Computed values

We ran DFT-LDA on MoSSe bilayer sliding from AbA BcB to AbA CaC stacking, lower layer S-Mo-Se and upper layer Se-Mo-S from the bottom (-4% equibiaxial strain, bottom-up stacking notation, uppercase anions) (remark: not checked against measurements) and found that its 2D elastic constant C11 of one layer is 183.1 N/m and its 2D elastic constant C12 of one layer is 36.2 N/m.